First-principles data

Formula	Case	Theory	Smallest Wiberg index between molybdenum and a coordinated carboxyl oxygen	Maximum Mo–O(carboxyl) Wiberg bond index (WBI)	Mo–OH Wiberg bond index (min)	Largest Wiberg index between molybdenum and any coordinated OH⁻	Lowest Mo–O(H2O) WBI	Highest Wiberg bond index (WBI) between Mo and a coordinated water molecule
uncharged aqueous species [Mo(C₂O₄)(OH)₂(H₂O)₂]	distorted octahedral, triplet, ligand bound by 2 carboxyl O; ligand, in any protonation state: oxalate	ωB97M-V/SMD//B3LYP-D4 with no outer waters	0.47	0.48	0.87	0.93	0.26	0.32